P substituting for Sb (site 2 of 2) in Ga2AsSb in R3m (1 in 8) was studied in LDA, where its mean density of states in a window of roughly ±0.4 eV centred on E<sub>F</sub> equals 0.052 states/eV per atom.
NbHf<sub>4</sub>C<sub>3</sub>N<sub>2</sub> in #44 was studied in PBEsol, where its mean density of states in a window of roughly ±0.2 eV centred on E<sub>F</sub> equals 0.258 states/eV per atom, its G<sub>Hill</sub> equals 199.1 GPa, its Young's modulus (Voigt–Reuss–Hill average) equals 481.9 GPa, its ν<sub>H</sub> equals 0.210, its longitudinal wave speed c<sub>L</sub> in a polycrystal equals 6.608 km/s and its v<sub>t</sub> (polycrystal) equals 4.002 km/s.
Within PBE, the (11-20) surface of Ir2Pd2GeSi in P3m1 (4.1 Å film) is found to have a vacuum work function of 4.83 eV.
orthorhombic GeS in Pnma was studied in MACE-MPA-0 (machine-learned potential) (remark: doubtful: it includes the strain energy of another functional's geometry), where its enthalpy of formation equals -0.26 eV per atom. When it is measured, the formation enthalpy is -69 kJ/mol (orthorhombic).
The (100) surface of Ir2Co in Immm (6.7 Å film) was studied in PET-OMat-S (machine-learned potential), where its surface energy equals 2.63 J m⁻².
GaAu (001) in #62 (thickness t = 6.5 Å) was studied in optB88-vdW, where its vacuum work function equals 4.31 eV.
Within HSEsol, In<sub>2</sub>TeS (100) in #31 (thickness t = 6.4 Å) is found to have a calculated energy gap of 0.89 eV.
A neutral Sn-site vacancy (VSn) in SnSiO<sub>4</sub> in #65 (simulation box of 24 atoms) was studied in HSEsol, where its calculated width of the largest electronic gap close to E<sub>F</sub> equals 2.902 eV, its calculated energy gap between occupied and unoccupied states equals 0.000 eV, its net spin magnetic moment per cell equals 1.996 Bohr magnetons and its largest on-site spin moment equals 0.279 Bohr magnetons.
Hg<sub>2</sub>CdSeTe<sub>2</sub> (11-20) in #156 (thickness t = 4.6 Å) was studied in PBE, where its electron affinity equals 3.82 eV.
Ir<sub>2</sub>RuWO<sub>8</sub> in #10 was studied in PBE, where its mean density of states in a window of roughly ±0.4 eV centred on E<sub>F</sub> equals 0.473 states/eV per atom and its ΔH<sub>mix</sub> relative to WRu<sub>3</sub>O<sub>8</sub> (P2/m) and WIr<sub>3</sub>O<sub>8</sub> (P2/m) equals -7.153 meV per atom.
Within PBE+D3(BJ), SnZrS<sub>2</sub>Se<sub>2</sub> in #10 is found to have a V/N of 23.5 Å3/atom.
Within PBE, Cl substituting for O (next to 2 Fe and 1 Nb) in FeNbO4 in Cmmm (under +2% of biaxial strain in the (001) plane ({001} on the underlying tetragonal axes), 1 in 16) (remark: not the ground state) is found to have a net spin magnetic moment per cell of 18.98 Bohr magnetons and a largest on-site spin moment of 3.882 Bohr magnetons.
alpha-ZrSi (100) (thickness t = 3.5 Å) was studied in r²SCAN, where its mean density of states in a window of roughly ±0.2 eV centred on E<sub>F</sub> equals 0.683 states/eV per atom.
Al<sub>2</sub>Ni<sub>4</sub>CoSi<sub>3</sub> in #38 was studied in r²SCAN, where its mean density of states in a window of roughly ±0.4 eV centred on E<sub>F</sub> equals 0.367 states/eV per atom.
A P atom occupying a Ge lattice site (PGe) (site 3 of 3) in SnSi<sub>4</sub>C<sub>2</sub>Ge<sub>3</sub> in #8 (1 in every 9 substituted) was studied in GFN1-xTB (tight binding), where its mean density of states in a window of roughly ±0.4 eV centred on E<sub>F</sub> equals 0.127 states/eV per atom.
A neutral Si-site vacancy (VSi) in B27 TiSi (Ti-rich environment, 32 atoms per supercell) was studied in PBE (remark: doubtful: it includes the strain energy of another functional's geometry), where its E<sub>form</sub> equals 1.08 eV.
Within PBEsol, Co<sub>2</sub>LiNaO<sub>4</sub> in #12 (remark: doubtful) is found to have a conduction-band effective mass of 1.30 m_0.
Mg2Zn2S3Se in P3m1 (under +1.6% of biaxial strain in the (0001) plane (on the ordered crystal's own axes)) was studied in PBEsol, where its lattice parameter a equals 4.007 angstrom and its lattice parameter c equals 12.70 angstrom.
cubic InN was studied in SevenNet-l3i5 (machine-learned potential), where its longitudinal wave speed c<sub>L</sub> in a polycrystal equals 5.327 km/s, its v<sub>t</sub> (polycrystal) equals 2.645 km/s and its Debye temperature (elastic) equals 349.4 K. When InN (P63mc) is measured, the Debye temperature is 660 K (298 K).
Ga<sub>2</sub>PAs (11-20) in #156 (thickness t = 3.9 Å) was studied in revPBE, where its electron affinity equals 3.47 eV.
Within SCAN, InAl<sub>5</sub>PAs<sub>5</sub> in #6 is found to have a calculated energy gap of 1.46 eV.
NbMoS2Se2 in P3m1 was studied in rev-vdW-DF2 (remark: doubtful: the average over energy may be far from the value at the Fermi level itself, and can even change the other way), where its mean density of states in a window of roughly ±0.4 eV centred on E<sub>F</sub> equals 0.384 states/eV per atom.
L10 ZnPt (110) (thickness t = 10.2 Å) was studied in MACE-MPA-0 (machine-learned potential), where its surface energy equals 1.46 J m⁻².
Within PET-MAD-S 1.6+D3(BJ) (machine-learned potential), SnTiHf<sub>2</sub>S<sub>8</sub> in #8 is found to have a V/N of 21.8 Å3/atom.